{"formula": "BaCaMgWN4", "sg": "P2_1/c, monoclinic", "case": "temperature: 300, mass of: Ca, mass: 138.9", "xc": "Boltzmann equation in PET-OMat, on a structure that the potential relaxed and DFT didn't, with Ca's mass set to 138.9", "mean lattice thermal conductivity at 300 K by the Boltzmann equation in a learned potential, with one element's mass changed [W/(m K)]": 1.42, "lattice thermal conductivity in its best direction at 300 K by the Boltzmann equation in a learned potential, with one element's mass changed [W/(m K)]": 1.67, "lattice thermal conductivity in its worst direction at 300 K by the Boltzmann equation in a learned potential, with one element's mass changed [W/(m K)]": 1.14, "ratio of the best direction's lattice thermal conductivity to the worst's at 300 K by the Boltzmann equation in a learned potential, with one element's mass changed": 1.47, "mean lattice thermal conductivity with one isotope of each element at 300 K by the Boltzmann equation in a learned potential, with one element's mass changed [W/(m K)]": 1.43, "mean width of the phonons, as a share of their frequency, at 300 K by the Boltzmann equation in a learned potential, with one element's mass changed [%]": 3.00}